Calculated properties

When the aqueous oxidation of the Si-Si bond of SiH2(OH)-SiH2CH3 (a cluster model of carbon-doped silicon) by peracetic acid (3 further explicit waters, etchant at 1 mol/L, multistep oxidation) is calculated with ωB97M-V/SMD//B3LYP-D4 (remark: this method missed its lab check), the ΔE_elec of the product complex vs. separated reactants is -601.8 kJ/mol.
When rutile GeO2 in P4_2/mnm, no. 136 (300 K, relaxation-time approximation) is calculated with PBEsol (partly with r²SCAN force constants) + Boltzmann transport (3- and 4-phonon and isotope scattering), the frequency below which phonons contribute 10% of κL is 1.1 THz, the frequency below which phonons contribute 50% of κL is 4.0 THz and the frequency below which phonons contribute 90% of κL is 9.1 THz.